DFT results

Q: What does r2SCAN ΔSCF give for As on Si's site next to S on O's site in alpha-quartz SiO2 in P3221 (charge +1, atom: S with 1 As at 2.10 Å and 1 Si at 2.14 Å, part of the defect) (remark: such values missed their lab check, which had only other elements)?
A: The S 2p XPS chemical shift vs. S on the O site (q = 0) is 2.26 eV, the initial-state component of the S 2p XPS chemical shift, referenced to sulfur substituting for oxygen in the 0 charge state is 2.52 eV and the final-state screening term in ΔE_B(S 2p) relative to S_O(q = 0) is -0.26 eV.

Task: estimate the HSE06 ΔSCF on r2SCAN geometries result for N on O's site next to S on O's site in monoclinic HfO2 in P21/c (charge +1, on the O site with 3 Hf at 2.04 to 2.14 Å, atom: S with 1 N at 1.72 Å and 5 Hf at 2.42 to 3.27 Å, part of the defect) (remark: such values missed their lab check, which had only other elements).
Answer: S 2p XPS chemical shift vs. S on the O site (q = 0) 2.14 eV

Q: What does HSE06 ΔSCF on r2SCAN geometries give for a Se atom occupying a S lattice site (Se_S) in tungstenite (WS₂) in P6₃/mmc (2H polytype, at the measured lattice, charge 0, atom: S with 3 W at 2.40 Å, 3.4 Å from the defect) (remark: such values missed their lab check, which had only other elements)?
A: The S 2p binding energy shift with respect to the pristine bulk is 0.03 eV.

Q: What does HSE06 ΔSCF on r2SCAN geometries give for a P atom occupying a S lattice site (P_S) in molybdenite (MoS₂) in P6₃/mmc (2H polytype, at the measured lattice, charge -1, atom: S with 3 Mo at 2.39 Å, 3.2 Å from the defect) (remark: such values missed their lab check, which had only other elements)?
A: The S 2p binding energy shift with respect to the pristine bulk is -0.50 eV.